Computed values

At the DFT (PBEsol) level, the molybdenum thallium fluoride MoTlF6 (space group Fm-3m) shows a DOS within ~0.2 eV of EF of 1.037 states/eV per atom, a degree of spin polarisation around EF of 100 % and a highest spin magnetic moment among all atomic sites of 0.822 Bohr magnetons.
At the DFT (PBEsol) level, CaMn2P2 (space group I4/mmm) (spins ferromagnetic) shows a net spin moment of 0.41 μ_B/atom.
At the DFT (PBEsol) level, the Y-Fe-In compound Y3FeIn5 (space group P-62m) (remark: not the ground state) shows a V/N of 23.0 Å³/atom.
According to DFT (LDA), the Ag-In compound Ag3In2 (space group P-3m1) has a minimum optical phonon frequency ω_min at the Γ point (imaginary modes negative) of 62.37 1/cm.